DFT results

* orthorhombic OsP₂(101) on top of tetragonal LaOF(001): r2SCAN+rVV10 work of separation 0.956 J/m², shortest distance across 2.25 Å, interface dipole 0.238 eV
* Pnma TiSi(001) on I4/mmm Ba2ZrO4(110): r2SCAN+rVV10 (remark: this method failed a lab check: work of separation) work of separation 1.50 J/m²